At the G₀W₀@r2SCAN + r2SCAN relaxation energies level, interstitial Ta in Pb2ZrTiO6 in R3m (remark: a lower state may be missing; the guest may have taken a host atom's site; spin-orbit coupling matters here, and is left out; less sure for a partly filled d or f shell; an unsure finite-size correction; the host's gap is unsure; not converged with the cell's size; not checked against measurements) shows a (5+/4+) level relative to the valence band maximum of 2.69 eV. According to r2SCAN+rVV10, Cr on W's site beside an adatom of H in free-standing monolayer 2H-WSe2 (remark: the same atoms are lower as another defect; such values missed their lab check) has a (1−/2−) level relative to the valence band maximum of 2.28 eV, a (1−/2−) level's depth below the conduction band minimum of -0.58 eV and a defect level ε(-1/-2) with respect to the vacuum level of -3.06 eV. According to r2SCAN with HSE06 band edges + a polaron self-interaction correction, an Al_Si center in 4H-SiC in P6₃mc, #186 (substitutional site 2b, coordination number 4 with C ligands, mean bond length at the site 1.89 Å) (remark: may be too deep; the host's gap may be too narrow; this method missed its lab check) has a (0/1−) level relative to the valence band maximum of 0.24 eV and a (0/1−) level's depth below the conduction band minimum of 2.90 eV. As measured, SiC (4H, P63mc) has a defect level above the valence band of 200 meV, or 0.2 eV (for Al, shallow acceptor). At the rev-vdW-DF2 level, an adatom of O on free-standing monolayer ZrNCl (β) (remark: the same atoms are lower as another defect; one charge is never the lowest in HSE06 (negative U); such values missed their lab check) shows a (0/1−) level relative to the valence band maximum of 2.03 eV, a (0/1−) level's depth below the conduction band minimum of -0.12 eV and a defect level ε(0/-1) with respect to the vacuum level of -4.84 eV.